Computed values

vdW-DF run on CaHgBi (space group #216), Cd_Hg, sublattice concentration 1/8 finished: density of states within about 0.4 eV of the Fermi energy = 0.534 states/eV per atom
PBE+D3(BJ) run on In2SiGeO7 (space group #74) finished: computed electronic band gap = 1.35 eV
DFT (PBEsol) run on FeNiF4 (space group Cmmm) finished: formation energy from the elements = -1.72 eV atom⁻¹
PBE+D3(BJ) run on TaWS4 (space group #187), Sb_S (next to 3 W), sublattice concentration 1/16 finished: energy of substitution = 2.57 eV
AM05 run on Ta2NbCN2 (space group #156) finished: density of states within about 0.4 eV of the Fermi energy = 0.390 states/eV per atom
DFT (r2SCAN) run on TaAl(010) (space group #65), 14.8 Å thick film finished: density of states within about 0.2 eV of the Fermi energy = 0.472 states/eV per atom
DFT (r2SCAN) run on GaAlAs2 (space group Pmn21), Si substituting for As (next to 3 Al and 1 Ga), 1 in 16 finished: a-axis length = 4.014 Å, cell length b = 8.024 Å, cell length c = 5.674 Å, ⟨dNN⟩ (dopant site, 4-fold coordination) = 2.414 Å, relative change in volume per atom = 0.074 %
DFT (PBEsol) run on ordered Zr0.5Ti0.5N(010) (space group #59), 4.4 Å thick film finished: density of states within about 0.2 eV of the Fermi energy = 0.488 states/eV per atom
DFT (PBE) run on ordered PtGe0.5Si0.5(100) (space group #31), 7.3 Å thick film finished: mean nearest-neighbor separation = 2.421 Å, extent of the slab's atomic coordinates along the surface normal = 5.888 Å, minimum atomic pair distance r_min = 2.358 Å
DFT (r2SCAN) run on Na3InCo2O6 (space group #12) (remark: doubtful: it includes the strain energy of another functional's geometry) finished: mixing enthalpy with respect to R-3m NaCoO2 and R-3m NaInO2 = 64.79 meV/atom
DFT (LDA) run on VSiC2(11-20) (space group #156), 4.7 Å thick film finished: WF = 4.86 eV
DFT (r2SCAN) run on YScInN3 (space group #44) finished: a-axis length = 3.327 Å, cell length b = 4.728 Å, cell length c = 9.892 Å
PBE+D3(BJ) run on YCl (space group R-3m), sheet, 3 layers finished: WF = 4.76 eV
PBE+D4 run on AuGa (space group Pnma), (001) surface, 16.1 Å film (remark: doubtful: it includes the strain energy of another functional's geometry) finished: surface energy σ = 1.29 J/m²
DFT (PBE) run on RuIr3O8 (space group #65), Sb_Ir (site 2 of 2), sublattice concentration 1/6 finished: a-axis length = 6.442 Å, cell length b = 6.472 Å, cell length c = 6.369 Å, ⟨dNN⟩ (dopant site, 6-fold coordination) = 2.032 Å, relative change in volume per atom = 1.699 %
r2SCAN+SOC run on InGaAlAs3(10-10) (space group #186), 3.5 Å thick film (remark: doubtful: it includes the strain energy of another functional's geometry) finished: surface energy σ = 0.49 J/m²